Simulation summary

When RbTaTeO6 (space group Imma, no. 74) is calculated with r2SCAN shifted to the HSE06 gap, the optical absorption edge at 1 μm⁻¹ (direct transitions only) is 4.69 eV, the calculated energy difference ΔE (absorption onset minus band gap) is 0.58 eV, the optical absorption edge at 10 μm⁻¹ (direct transitions only) is 5.08 eV, the absorption coefficient at 589 nm from direct transitions is 0.00 per μm and the ideal solar cell efficiency for a 0.5 μm thick absorber with direct absorption only is 0.0 %.